| compound | symmetry | case | functional | result |
|---|---|---|---|---|
| rhombohedral NaSe$_2$V | R$\bar{3}$m | - | r²SCAN+U and HSE06 | electronic permittivity 7.69; ionic permittivity 8.91; refractive index 2.77; birefringence 0.773; reflectance below the gap 0.221; electronic polarisability 14.0 Å³ per formula unit |
| monoclinic NaP$_2$S$_6$Sb | P2$_1$ | - | r2SCAN | strongest Raman line 304 cm-1; strongest Raman line percent of area 7; strongest Raman line efficiency 810 ×10⁻⁹ per cm per sr; total Raman efficiency 11000 ×10⁻⁹ per cm per sr; mean electronic permittivity 5.45 |
| monoclinic BaMgO$_7$Si$_2$Sr | P2$_1$ | - | r2SCAN | isochoric specific heat at 298 K 0.505 J/(g K) |
| monoclinic Pb$_2$Te$_3$ | C2/c | holes | HSE06+SOC | Seebeck coefficient at 300 K (doping 1e+18 per cm³) 486 μV/K; Seebeck coefficient at 300 K (doping 1e+19 per cm³) 300 μV/K; Seebeck coefficient at 300 K (doping 1e+20 per cm³) 141 μV/K; Seebeck coefficient at 300 K (doping 1e+21 per cm³) 37 μV/K |